Within r2SCAN+U, the (10-1) facet of UFeSr2O6 in No. 14 (terminated by O over O, from the bulk band edges) is found to have a CBM depth below vacuum of 3.64 eV.